Computed values

formula; symmetry; case; functional; remark; result
antiparallel MgCl2/PtSe2 heterobilayer with AbC BaC stacking (MgCl2 on top); -; sites lettered from the bottom, anions in capitals, strained to a common lattice; rev-vdW-DF2; not checked against measurements; "valence band maximum relative to the vacuum above -5.629 eV; conduction band minimum relative to the vacuum above -4.348 eV"
InGaZnO4 (amorphous, low density, 4.75 g/cm³); -; mean spectrum of 8 random O atoms, defect-free, quenched sample 8, 1 eV broadening, energy scale calibrated to ZnO's measured peak; r²SCAN with half a core hole; "not checked against measurements; a learned potential made the glass"; peak cross-section of the O K-edge absorption (the only peak) 1.06 Mb
tetragonal TiAl; P4/mmm, no. 123; L10 structure, in shear on (001) along [100], other stresses relaxed; RPBE; "the same calculation in r2SCAN missed its lab check; in r2SCAN an instability sets in before the peak"; ideal shear strength (first peak of the true stress) 14.8 GPa
tetragonal rutile SnO2; -; substitutional iridium impurity at the tin site, charge +1, spin 1, about D2h symmetry, nucleus: Sn with 6 O at 2.05 to 2.09 Å, 3.21 Å from the atom with the most spin, mean of 2 alike; r²SCAN on HSE06 geometries; -; net spin on the atom (in its Voronoi cell) -0.003 electrons
HCl adsorbed on Al-terminated D023-ZrAl3(110); -; -; optB88-vdW//rev-vdW-DF2; the same calculation in rev-vdW-DF2 missed its lab check on binding energies; "harmonic free energy of adsorption at 10 Pa (200 °C) 0.64 eV; harmonic free energy of adsorption at 10 Pa (300 °C) 0.83 eV; harmonic free energy of adsorption at 10 Pa (400 °C) 1.01 eV"
β-Ga2O3; -; oxygen-titanium pair (O_i–Ti_Ga), charge 0, spin 1/2, on the Ga site with 6 O at a mean 2.00 Å, about C1 symmetry, nucleus: Ti with 7 O at 1.92 to 2.22 Å, part of the defect, 1.93 Å from the atom with the most spin; HSE06; "not checked against measurements; this charge is never the stable one"; "quadrupole coupling eQVzz/h of ⁴⁷Ti 26.8 MHz; field-gradient asymmetry η 0.73"
cubic Mo; Im-3m, no. 229; (100) cleavage through a layer of substitutional Rh on Mo sites, 2.52 Rh per nm² or 1 per 4 primitive cells of the plane, neutral cell, cut between atomic planes 1.58 Å apart; r²SCAN+rVV10 on r²SCAN geometries; "not checked against measurements; r2SCAN probably overstates the clean faces' magnetism"; "change in the rigid work of separation per Rh atom (from the pure crystal's) -1.91 eV; peak traction (in rigid separation, estimated at r2SCAN's peak opening) 40.3 GPa; relative change in the peak traction (from the pure crystal's, estimated at r2SCAN's peak opening) -9.6 %"
gaseous MgH(NiPr2)⁻; -; doublet, anion of: (diisopropylamido)hydridomagnesium; ωB97X-D3(BJ); the ion is at best metastable; "Mg-H distance (center to ligand) 1.789 Å; Mg-N distance 1.988 Å; H-Mg-N angle 115 degrees"
a Se vacancy with added F near the interface of h-BN on monolayer WSe2; -; 1.6 Å into the monolayer WSe2 from interface 1; HSE06+D3(BJ); "one site in one model; one charge is only metastable; includes a wider rearrangement of the stack; this method missed its lab check"; transition level above valence band of monolayer WSe2 (-1/-2) 2.00 eV
H/Ge(100)-(2×1) with H-Ge-Ge-H dimers; -; "etch step H(g) → H (on the site's neighbour Ge), with the surface's Ge-Ge parted (the first reaction of H• near the Ge-Ge back bond of (*Ge)2GeH2; once the site has reacted with 1 H2), 1.28 nm² cell"; HSE06-D3(BJ)//r²SCAN+rVV10; not checked against measurements; reaction energy (from the separated reactants to the product) -0.81 eV
Si(001) with an overlayer of Si3N4; -; "Si atom (bonded to 1 F at 1.65 Å, 1 N at 1.76 Å and 2 Si at 2.35 to 2.42 Å; bonded to the added F; 1.1 Å into the Si from the interface) at an N vacancy with added 2 F (charge +1; 0.2 Å into the Si from the interface) in a stack"; PBEsol ΔSCF on HSE06 geometries; "atoms' shifts narrowly missed their lab check; one small model of the interface; the frozen core made Si's shifts 12% too large in test molecules"; "core-level Si 2p binding-energy shift (relative to the same atom without the defect) 0.55 eV; initial-state part of the Si 2p shift (relative to the same atom without the defect) 0.43 eV; final-state (screening) part of the Si 2p shift (relative to the same atom without the defect) 0.12 eV"
amorphous MgSiO3; -; one triplet O2 molecule; rev-vdW-DF2 on r²SCAN+rVV10 geometries; "not checked against measurements; a learned potential made the glass; the search can miss sites where the gas takes an electron or reacts; in some cells a lower path may be missing, or counted from a lower form of the glass, or the gas is partly an ion, which semilocal DFT favours"; "barrier to permeation (highest point of the easiest path through the glass, relative to the free gas, median over 5 cells) 2.76 eV; barrier to diffusion (highest point of the easiest path through the glass, relative to the lowest site, median over 5 cells) 2.44 eV"